DFT results

r²SCAN+rVV10 run on amorphous As2Se3, reaction Se-Se + HCl → Se-Cl + H-Se of one molecule with one Se-Se bond, at one 2.36 Å bond picked for a low transition state, with the attacked Se bonded to 1 Se and 1 As, and the leaving Se to 1 Se and 1 As at an angle of 99° to the bond, with the molecule beside it, before it reacts (remark: a learned potential made the glass) finished: d(Se_attacked–Se_leaving) = 2.37 angstrom, Se···Cl separation of the attacked centre and the guest molecule's Cl = 3.67 angstrom, separation of the migrating hydrogen from the molecule-derived chlorine = 1.35 angstrom, interatomic distance between the departing Se and the migrating H = 4.07 angstrom